r2SCAN+U predicts that Mn2 Na1 O4 Sc1 (R-3m) has a theoretical density of 4.05 g/cm3 and a formation energy with respect to competing phases of 25 meV/atom.

DFT-r2SCAN predicts that Hf1 Mo3 O6 (P-1) has a theoretical density of 7.88 g/cm3, a formation energy with respect to competing phases of 142 meV/atom, a cohesive energy Ec of 6.29 eV atom⁻¹ and a total DOS at the Fermi energy of 0.13 per eV per atom.

DFT-r2SCAN gives Al1 Ir1 O3 (P2₁/c) a theoretical density of 9.03 g/cm3, a formation energy with respect to competing phases of 99 meV/atom, a cohesive energy Ec of 5.83 eV atom⁻¹ and a total DOS at the Fermi energy of 0.33 per eV per atom.

DFT-r2SCAN predicts that F1 N1 W1 (P3) has a theoretical density of 10.10 g/cm3, a formation energy with respect to competing phases of 112 meV/atom, a cohesive energy Ec of 5.87 eV atom⁻¹ and a total DOS at the Fermi energy of 0.01 per eV per atom.